Calculated properties

| compound | space group | system | method | near-Fermi-level density of states (DOS, window half-width ≈ 0.2 eV) [states/eV per atom] |
|---|---|---|---|---|
| orthorhombic WP2(010) surface | - | 16.6 Å film | revPBE | 0.306 |
| rock-salt LaSe | Fm-3m | (110) surface, 8.5 Å film | r2SCAN+D3(BJ) | 0.686 |